{"formula": "monoclinic BiMg4Sn2", "sg": "P2_1/m, no. 11", "xc": "r2SCAN", "colour CIELAB (L*)": 84, "colour CIELAB (a*)": 0.00, "colour CIELAB (b*)": 0.00, "colour CIELAB (C*)": 1}
{"formula": "tetragonal Al2Cu5Si", "sg": "I4/mmm, no. 139", "xc": "r2SCAN", "colour CIELAB (L*)": 87, "colour CIELAB (a*)": 0.00, "colour CIELAB (b*)": 12, "colour CIELAB (C*)": 12}
{"formula": "cubic N8TaTi7", "sg": "Fm-3m, no. 225", "xc": "r2SCAN", "colour CIELAB (L*)": 92, "colour CIELAB (a*)": -5, "colour CIELAB (b*)": 33, "colour CIELAB (C*)": 34}
{"formula": "Ru4PdGa5", "sg": "P4/mmm", "xc": "r2SCAN", "colour CIELAB (L*)": 69, "colour CIELAB (a*)": -1, "colour CIELAB (b*)": -5, "colour CIELAB (C*)": 5}
{"formula": "RhIr2Zn", "sg": "C2/m", "xc": "r2SCAN", "colour CIELAB (L*)": 87, "colour CIELAB (a*)": 2, "colour CIELAB (b*)": 4, "colour CIELAB (C*)": 4}
{"formula": "La4Pd10In21", "sg": "C2/m", "xc": "r2SCAN", "colour CIELAB (L*)": 82, "colour CIELAB (a*)": -1, "colour CIELAB (b*)": 4, "colour CIELAB (C*)": 4}
{"formula": "rhombohedral MgSc2YZn4", "sg": "R-3m, no. 166", "xc": "r2SCAN", "colour CIELAB (L*)": 77, "colour CIELAB (a*)": 0.00, "colour CIELAB (b*)": 1, "colour CIELAB (C*)": 1}
{"formula": "tetragonal IrPd3Ti8", "sg": "P4/mmm, no. 123", "xc": "r2SCAN", "colour CIELAB (L*)": 82, "colour CIELAB (a*)": -2, "colour CIELAB (b*)": 4, "colour CIELAB (C*)": 4}
{"formula": "rhombohedral CuS2Ti", "sg": "R3m, no. 160", "xc": "r2SCAN", "colour CIELAB (L*)": 65, "colour CIELAB (a*)": 10, "colour CIELAB (b*)": 1, "colour CIELAB (C*)": 10}
{"formula": "rhombohedral Al2Au4SrZn", "sg": "R-3m, no. 166", "xc": "r2SCAN", "colour CIELAB (L*)": 86, "colour CIELAB (a*)": 0.00, "colour CIELAB (b*)": 5, "colour CIELAB (C*)": 5}
{"formula": "La8Ir3", "sg": "R-3", "xc": "r2SCAN", "colour CIELAB (L*)": 75, "colour CIELAB (a*)": 5, "colour CIELAB (b*)": 8, "colour CIELAB (C*)": 10}
{"formula": "monoclinic Au2Ga4Sc3", "sg": "C2/m, no. 12", "xc": "r2SCAN", "colour CIELAB (L*)": 77, "colour CIELAB (a*)": 0.00, "colour CIELAB (b*)": 1, "colour CIELAB (C*)": 1}
{"formula": "tetragonal AgAl4Cu3Y2", "sg": "P-4m2, no. 115", "xc": "r2SCAN", "colour CIELAB (L*)": 74, "colour CIELAB (a*)": 15, "colour CIELAB (b*)": 5, "colour CIELAB (C*)": 16}
{"formula": "Ti2MoIn", "sg": "P4/mmm", "xc": "r2SCAN", "colour CIELAB (L*)": 79, "colour CIELAB (a*)": 0.00, "colour CIELAB (b*)": 1, "colour CIELAB (C*)": 1}
{"formula": "tetragonal Ru2SnY3", "sg": "P4/mmm, no. 123", "xc": "r2SCAN", "colour CIELAB (L*)": 75, "colour CIELAB (a*)": 4, "colour CIELAB (b*)": 1, "colour CIELAB (C*)": 4}
{"formula": "monoclinic AuBiGe", "sg": "C2, no. 5", "xc": "r2SCAN+rVV10", "colour CIELAB (L*)": 84, "colour CIELAB (a*)": -1, "colour CIELAB (b*)": 0.00, "colour CIELAB (C*)": 1}
{"formula": "Zr6AuGa", "sg": "Pm-3", "xc": "r2SCAN", "colour CIELAB (L*)": 86, "colour CIELAB (a*)": 2, "colour CIELAB (b*)": 7, "colour CIELAB (C*)": 7}
{"formula": "monoclinic B3Pt5Rh", "sg": "C2/m, no. 12", "xc": "r2SCAN", "colour CIELAB (L*)": 74, "colour CIELAB (a*)": 1, "colour CIELAB (b*)": 7, "colour CIELAB (C*)": 7}
{"formula": "orthorhombic Au3La2Si", "sg": "Fmmm, no. 69", "xc": "r2SCAN", "colour CIELAB (L*)": 77, "colour CIELAB (a*)": -2, "colour CIELAB (b*)": 11, "colour CIELAB (C*)": 11}
{"formula": "tetragonal Al2Au2Sc", "sg": "I4/mmm, no. 139", "xc": "r2SCAN", "colour CIELAB (L*)": 79, "colour CIELAB (a*)": -1, "colour CIELAB (b*)": -2, "colour CIELAB (C*)": 2}
{"formula": "monoclinic CuLa2Pd", "sg": "P2_1/m, no. 11", "xc": "r2SCAN", "colour CIELAB (L*)": 76, "colour CIELAB (a*)": 0.00, "colour CIELAB (b*)": 12, "colour CIELAB (C*)": 12}
{"formula": "KCrCl2F", "sg": "P4/mmm", "xc": "r2SCAN+U", "colour CIELAB (L*)": 43, "colour CIELAB (a*)": -1, "colour CIELAB (b*)": 30, "colour CIELAB (C*)": 30}
{"formula": "tetragonal NiRh2Zn", "sg": "I-4m2, no. 119", "xc": "r2SCAN", "colour CIELAB (L*)": 87, "colour CIELAB (a*)": -1, "colour CIELAB (b*)": 1, "colour CIELAB (C*)": 2}
{"formula": "orthorhombic In2Mg2Sn3", "sg": "Cmmm, no. 65", "xc": "r2SCAN", "colour CIELAB (L*)": 94, "colour CIELAB (a*)": 0.00, "colour CIELAB (b*)": 0.00, "colour CIELAB (C*)": 1}
{"formula": "orthorhombic CuNiZn", "sg": "Imm2, no. 44", "xc": "r2SCAN", "colour CIELAB (L*)": 82, "colour CIELAB (a*)": 1, "colour CIELAB (b*)": 6, "colour CIELAB (C*)": 6}
{"formula": "monoclinic Ga2In2Pt3", "sg": "C2/m, no. 12", "xc": "r2SCAN", "colour CIELAB (L*)": 80, "colour CIELAB (a*)": 1, "colour CIELAB (b*)": 9, "colour CIELAB (C*)": 9}
{"formula": "tetragonal NbOSc2Zr", "sg": "P4/mmm, no. 123", "xc": "r2SCAN", "colour CIELAB (L*)": 80, "colour CIELAB (a*)": 1, "colour CIELAB (b*)": 5, "colour CIELAB (C*)": 5}
{"formula": "orthorhombic Ir3RhV2", "sg": "Cmmm, no. 65", "xc": "r2SCAN", "colour CIELAB (L*)": 86, "colour CIELAB (a*)": 0.00, "colour CIELAB (b*)": -1, "colour CIELAB (C*)": 1}
{"formula": "cubic discandium carbide", "sg": "Fd-3m, no. 227", "xc": "r2SCAN", "colour CIELAB (L*)": 74, "colour CIELAB (a*)": -2, "colour CIELAB (b*)": 28, "colour CIELAB (C*)": 28}
{"formula": "tetragonal Al3CuPt4Y2", "sg": "P-4m2, no. 115", "xc": "r2SCAN", "colour CIELAB (L*)": 79, "colour CIELAB (a*)": 3, "colour CIELAB (b*)": 10, "colour CIELAB (C*)": 10}
{"formula": "La2Ir4InGa3", "sg": "P-4m2", "xc": "r2SCAN", "colour CIELAB (L*)": 79, "colour CIELAB (a*)": 0.00, "colour CIELAB (b*)": 0.00, "colour CIELAB (C*)": 0.00}
{"formula": "ZrBi2", "sg": "I4/mcm", "xc": "r2SCAN+rVV10", "colour CIELAB (L*)": 80, "colour CIELAB (a*)": 1, "colour CIELAB (b*)": 2, "colour CIELAB (C*)": 2}